First-principles data

ZrTa2MoS8 [Pmm2], neutral Mo-on-Ta antisite (site 1 of 2), 24-atom cell, from the pure elements by r2SCAN (remark: doubtful: it includes the strain energy of another functional's geometry) → formation energy E$_{f}$ 0.94 eV
orthorhombic Ag1 Cs2 S4 V1 [Fddd], (010) surface plane, film thickness 10.5 Å by r2SCAN → theoretical energy gap 0.75 eV
CrPd3Au [C2/c], (001) surface, 9.0 Å film by PBEsol (remark: not the ground state) → work function Φ 5.04 eV
hexagonal Ge1 In1 N2 Ti4 [P$\bar{6}$m2], C on the N site, 1/8 substitution by r2SCAN+rVV10 → substitution energy E$_{sub}$ 1.50 eV
orthorhombic Cd2 Mg1 S1 Se2 [Imm2], (010) surface plane, film thickness 12.6 Å by r2SCAN → CBM depth below vacuum 4.17 eV
PdCuAl2 [Fm-3m], (110) surface, 8.5 Å film by r2SCAN → work function Φ 4.77 eV
rhombohedral C5 Hf1 Nb2 Ta2 [R$\bar{3}$m] by r2SCAN → cell length a 3.187 Å, lattice constant c 38.93 Å
tetragonal Ca1 Cu4 Mg2 [I4/mmm], neutral Cu-site vacancy, supercell size: 28 atoms by rVV10 → density of states within about 0.4 eV of the Fermi energy 0.387 states/eV per atom